Simulation summary

HSE predicts that Na2PdF4 (P21/c) has a calculated least direct gap of 3.58 eV.
HSE predicts that PBr4Cl3 (P2_1/m) has a calculated least direct gap of 2.97 eV.
HSE gives Li3Y3Sb4 (I-43d) a calculated least direct gap of 0.71 eV.
HSE06+D3 gives AuLiS (Cmcm) a calculated least direct gap of 2.64 eV, a density of 7.16 g/cm³ and an energy above competing phases of 76 meV/atom.
HSE gives RbCl (Pm-3m) a calculated least direct gap of 6.59 eV. In the lab, RbCl (NaCl type, Fm-3m) shows a band gap of 8.2 eV.
r²SCAN predicts that VAu2TlO4 (P-42_1c) has a calculated least direct gap of 2.43 eV.
HSE gives ordered In0.5Al0.5Sb (I-42d) a calculated least direct gap of 1.33 eV.
HSE gives rhombohedral BiAlO3 (R3c) a calculated least direct gap of 4.10 eV.
HSE predicts that CsMnHfSbTe2 (Cmcm) has a calculated least direct gap of 0.31 eV.
HSE predicts that PtMgBi2O6 (P2_1/c) has a calculated least direct gap of 2.90 eV.
HSE predicts that CoI2 (R-3m) has a calculated least direct gap of 2.74 eV.
HSE predicts that AgCs2SbI6 (P-3m1) has a calculated least direct gap of 2.63 eV.